{"compound": "an isolated pair of neutral Sc and Au atoms", "system": "lowest electronic state found, relative to the separate atoms", "method": "scalar-relativistic MP2", "remark": "not checked against measurements", "E_int at R = 1.6 Å [eV]": 8.983, "E_int at R = 1.8 Å [eV]": 1.969, "E_int at R = 2 Å [eV]": -1.118, "E_int at R = 2.2 Å [eV]": -2.452}